Calculated properties

| Crystal | Symmetry | System | Theory | Remark | Result |
|---|---|---|---|---|---|
| substitutional Pt at the Al site 2.1 Å below the Al/Ni-terminated NiAl(110) surface | - | - | BEEF-vdW on rescaled rev-vdW-DF2 geometries | the same calculation in rev-vdW-DF2 missed its lab check on pure metals | ΔE_sub (Pt from Pt(s), Al to Al(s)) 0.80 eV; E_seg (vs. equivalent site 4.2 Å deep, negative when this site is preferred) 0.12 eV |
| 3C-SiC | F-43m | Pb on Si's site, with the pure elements as reservoirs | HSE | not checked against measurements | defect formation energy E^f for a mid-gap Fermi level 4.92 eV; favoured charge state with the Fermi energy at the middle of the band gap 0.00 e; defect formation energy at the valence band maximum (q = 0) 4.92 eV |
| SiCl2 on Si-terminated tetragonal WSi2(112) | - | - | optB88-vdW//rev-vdW-DF2 | the same calculation in rev-vdW-DF2 missed its lab check on binding energies | free energy of adsorption with harmonic vibrational contributions at 200 °C and 10 Pa -0.84 eV; free energy of adsorption with harmonic vibrational contributions at 300 °C and 10 Pa -0.58 eV; free energy of adsorption with harmonic vibrational contributions at 400 °C and 10 Pa -0.32 eV |
| tantalum metal | Im-3m | under equibiaxial tensile strain in the (110) plane, relaxed along the normal | GGA-PBEsol | past the first instability in r2SCAN | average in-plane true stress at 8% biaxial strain 13.7 GPa; average in-plane true stress at 10% biaxial strain 15.6 GPa; average in-plane true stress at 12% biaxial strain 16.2 GPa; average in-plane true stress at 13% biaxial strain 15.9 GPa; average in-plane true stress at 14% biaxial strain 15.2 GPa |
| β-Si3N4(0001) with 6.0 NH2 and 6.0 NH per nm² | - | Si atom (in H2ISi; bonded to 2 H and I, and to N of the surface) of the adsorbed product of the step N-H* + SiH2I2 → N-SiH2I* + HI, coverage 0.67 per nm² | r²SCAN on r²SCAN+rVV10 geometries | the product may have lower forms | ground-state q_Bader(Si) 2.65 e; Bader charge of Si with the core hole (hole charge included) 1.85 e; screening electrons gained by the adsorbate with the core hole (Bader count, which overstates charge transfer) 0.37 |
| m-hafnium dioxide | - | F–N complex (F_O–N_O), q = +1, S = 1/2, 3-fold and 3-fold coordinated O sites with mean Hf–O distances of 2.08 and 2.08 Å, approximate C1 symmetry | PBEsol on HSE06 geometries | this charge is never the stable one | summed spin population Σρ(F) 0.01 electrons; summed spin population Σρ(Hf) 0.01 electrons; summed spin population Σρ(N) 0.76 electrons; summed spin population Σρ(O) 0.23 electrons |
| gaseous RuF(OH)⁺ | - | quartet, cation of: fluoro(hydroxo)ruthenium | r²SCAN-D4//ωB97X-D3(BJ) | a ground state's spin is unsure | electronic energy of the doublet relative to the quartet 0.38 eV; ΔE(quartet → sextet) excluding zero-point energy 0.20 eV |
| one H2 molecule on free-standing graphene with a single C vacancy | - | dissociated and chemisorbed | r²SCAN+rVV10 | one such state, which may not be the lowest | total spin moment Ms 2 μ_B |
| aqueous [TeCl6]²⁻ | - | octahedral, singlet | ωB97M-V/SMD//B3LYP-D4 with no outer waters | - | IAO charge on Te 1.58 e; mean partial charge per chlorine ligand in the intrinsic atomic orbital basis -0.60 e |
| complexation equilibrium Cu(H2O)4⁺ + C3H4N2 = Cu(C3H4N2)(H2O)3⁺ + H2O in aqueous medium | - | ligand, in any protonation state: pyrazole | LC-ωPBE-D3(BJ)/SMD//B3LYP-D4 with no outer waters | the same calculation in ωB97M-V/SMD missed its lab check; the method's mean absolute error on like measurements is 8.8 log units | log K for binding at 25 °C 6.0 |
| BH2(PH3)(g) dissociating to BH2(g) and PH3(g) | - | - | B2GP-PLYP-D3(BJ)//ωB97X-D3(BJ) | not checked against measurements | BDE at 0 K 1.47 eV |
| amorphous InGaZnO4 | - | O atom (bonded to 2 Ga and 1 Zn; 3.70 Å from the defect) at interstitial H (charge -1; as a hydroxyl; nearest metals Ga at 2.5 Å, Ga at 2.7 Å, In at 2.8 Å, Ga at 3.2 Å and Zn at 3.2 Å) | HSE06 on r²SCAN geometries | such values missed their lab check; a learned potential made the glass; it may ionize in a larger cell; metals trap two of the electrons, and in HSE06 such forms are almost never as stable as charge +1; includes a lasting rearrangement of the glass | nuclear quadrupole coupling constant C_Q of ¹⁷O 4.40 MHz |
| gas-phase dissociative electron attachment e⁻ + Nb(OEt) → Nb⁻ + OEt | - | - | ωB97M-V//ωB97X-D3(BJ) | not checked against measurements; an atom's spin-orbit lowering may be too small; a structure keeps a stray imaginary mode | 0 K thermochemical threshold energy 3.41 eV |
| O vacancy with 2 Al in place of Hf and Zr beside it near the interface of orthorhombic Hf0.5Zr0.5O2(100) on amorphous SiO2 | - | depth into orthorhombic Hf0.5Zr0.5O2 from interface 1: 0.3 Å | r²SCAN | one site in one model; one charge is only metastable; the same calculation in HSE06 missed its lab check | defect charge transition energy (0/-1) above the valence band edge of orthorhombic Hf0.5Zr0.5O2 4.79 eV |
| zinc blende boron monophosphide | F-43m | interstitial Si (Si_i), zero net charge | PBEsol (partly with r²SCAN force constants) + T-matrix and Boltzmann transport | the same calculation in r2SCAN missed its lab check; from a small supercell, whose images affect the defect strongly | lattice contribution to the thermal conductivity at 300 K with 1 × 10¹⁷ defects per cm³ 492 W/mK; κL at 300 K with 1 × 10¹⁸ defects/cm³ 465 W/mK; lattice thermal conductivity (LTC) with 1 × 10^19 defects/cm^3 at T = 300 K 345 W/mK; lattice thermal conductivity at 300 K for a defect concentration of 1 × 10²⁰ cm⁻³ 172 W/mK; κ_lat(300 K) at a defect concentration of 1×10²¹ cm⁻³ 66.2 W/mK |
| diamond cubic elemental silicon | Fd-3m | substitutional Cl (Cl_Si), total magnetic moment 1 μB for q = +2 and 0 μB for q = +1 | DD-r²SCAN | the spin is unsure; may be a broken-symmetry spin state; such values missed their lab check | Franck–Condon energy EFC in final charge state +2, from the ground-state geometry of initial charge state +1 0.08 eV; Huang–Rhys factor in charge state +2, starting from the geometry of charge state +1 4.6; effective phonon energy ħΩ in charge state +2, along the +2/+1 configuration coordinate 18 meV; Franck–Condon energy EFC in final charge state +1, from the ground-state geometry of initial charge state +2 0.07 eV; Huang–Rhys factor in charge state +1, starting from the geometry of charge state +2 4.1; effective phonon energy ħΩ in charge state +1, along the +2/+1 configuration coordinate 18 meV |
| Ru(0001) surface with a 1/4 ML p(2×2) oxygen adlayer in hcp hollow sites | - | I atom (bonded to Ti, and to 3 Ru of the surface; one of 2 alike) of intact adsorbed TiI4, adsorbate coverage of 0.99 per nm² | r²SCAN ΔSCF on r²SCAN+rVV10 geometries | its lab check passed, but had no case like this; partly dissociated, with a bond stretched by over 18%; at best metastable, as a reacted form is lower; a bond of the surface opens | EB(I 3d5/2) (EF = 0, calibrated to one experimental line) 619.92 eV |
| (0001)-oriented wurtzite-type AlN between Ru(0001) electrodes at zero bias | - | 6 cation planes thick, hcp Ru strained to fit the film, abrupt single-domain model, at the interface that the polarization points toward | r²SCAN+rVV10 | not checked against measurements | vertical distance between the outermost film cations and the electrode's surface plane 2.50 angstrom; interface-plane rumpling on the electrode side 0.04 angstrom; Bader charge per unit area of the electrode half nearer the interface -5.52 e/nm²; mean Bader charge on the outermost nitrogen atoms of the film -2.38 e; largest outward offset of the film's N from its terminal cation layer -0.63 angstrom |
| gas-phase dissociative ionization e⁻ + iPr-fmd → (CH3)2CHNCNCH(CH3)2⁺ + H + 2 e⁻ | - | parent molecule: the neutral radical of the N,N'-diisopropylformamidinato ligand | B2GP-PLYP-D3(BJ)//ωB97X-D3(BJ) | not checked against measurements | 0 K thermochemical threshold energy 9.60 eV |
| Cl⁺ fragment ion production via e⁻ + MnCl2 → MnCl + Cl⁺ + 2e⁻ in the gas phase | - | - | ωB97M-V//ωB97X-D3(BJ) | not checked against measurements | 0 K thermochemical threshold energy 17.59 eV |
| wurtzite-type Zn0.67Mg0.33O containing Ti at 2.08% of cation sites and charge-balancing cation vacancies at 2.08% of cation sites | - | zero stress, one Zn30Mg16TiO48 special quasirandom structure (SQS) | r²SCAN | not checked against measurements | static dielectric tensor component ε11 = ε22 at constant strain (3 ∥ c) 7.53; ε33^S (static) 8.82 |
| conversion of adsorbed Al(CH3)3F and adsorbed RhF5 into adsorbed Al(CH3)2F and adsorbed Rh(CH3)F5 on Al/Rh-terminated RhAl(110) | - | - | optB88-vdW//rev-vdW-DF2 | the same calculation in rev-vdW-DF2 missed its lab check; only an estimate, as no saddle converged; further bonds break past the saddle | activation energy Ea (reference: reactants adsorbed separately) 1.50 eV |
| CH3CN adsorbate on the Al/Co-terminated CoAl(110) facet | - | - | optB88-vdW//rev-vdW-DF2 | the same calculation in rev-vdW-DF2 missed its lab check | adsorption energy E_ads (negative = bound) -2.06 eV; reaction energy to form it from the gases CH4, NH3 and H2 1.23 eV |
| freestanding ZrO2 membrane with (100) faces and 6 cation layers, derived from the antipolar orthorhombic Pbca polymorph | - | hkl in the 10.1 × 5.3 × 5.1 Å cell setting, 1 H2O/27 Å² adsorbed on each face | HSE06 on r²SCAN+rVV10 geometries | not checked against measurements; sensitive to the arrangement of H | absolute vacuum-level difference between the two surfaces 0.00 eV; IP − IP_bare (each from the bulk valence band edge and averaged over both faces) -0.71 eV |